Computed values

| formula | space group | method | result |
|---|---|---|---|
| BaNa$_4$Sb$_2$ | R-3m | r2SCAN+rVV10 | nearest neighbours (Na–Sb) 3.04 Å; nearest neighbours (Ba–Sb) 3.72 Å |
| NH$_4$FeCl$_3$ | P1 | r2SCAN+U+rVV10 | mean electron effective mass 42.00 m_e |
| Zr4MnCu3 | P4/mmm | r²SCAN | states at the Fermi level per eV per atom of its element (Zr 4d) 0.71; states at the Fermi level per eV per atom of its element (Mn 3d) 0.61; states at the Fermi level per eV per atom of its element (Cu 3d) 0.11 |
| Ca2MnIr3 | R-3m | r²SCAN | states at the Fermi level 0.75 per eV per atom |
| PuNpRa$_2$O$_6$ | Fm-3m | r2SCAN shifted to the HSE06 gap | refractive index at long wavelengths 2.05; electronic permittivity 4.22; refractive index at 589 nm 2.12; onset of direct absorption at 1 per μm 2.86 eV; calculated onset above band gap 0.11 eV; onset of direct absorption at 10 per μm 3.33 eV |
| AuNaF$_5$ | P-1 | r²SCAN | energy above hull 23 meV/atom; cohesive energy 3.00 eV/atom; density 5.23 g/cm³; formation energy with spin-orbit coupling -1.756 eV/atom |
| BiLa$_2$NaO$_6$ | P2$_1$/c | r²SCAN | hole mass (along b) 2.5 m_e; hole mass (at 16° from the normal to the bc plane) 3.3 m_e; hole mass (at 16° from c) 22 m_e |
| Y$_3$AsTe$_2$ | Immm | r2SCAN+rVV10 | resistivity times mean free path along worst axis 37.2 ×10⁻¹⁶ Ω m² |
| Cr$_2$Ag$_2$SbS$_6$ | C2/m | r²SCAN | elastic constant (C11) 110 GPa; elastic constant (C12) 28.2 GPa; elastic constant (C13) 26.1 GPa; elastic constant (C22) 102 GPa; elastic constant (C23) 24.5 GPa; elastic constant (C33) 147 GPa |
| PbBi2MgO6 | R3 | HSE | calculated least direct gap 3.69 eV; calculated band gap with spin-orbit coupling 3.32 eV; calculated least direct gap with spin-orbit coupling 3.62 eV |
| SnCu$_4$Y | F-43m | r²SCAN | interband ε2 (0.5 eV) 49; interband ε2 (0.75 eV) 12; interband ε2 (1 eV) 7.0; interband ε2 (1.25 eV) 8.6; interband ε2 (1.5 eV) 55; interband ε2 (2 eV) 40 |
| CsAcF4 | P4/mmm | r²SCAN | bulk modulus 51 GPa |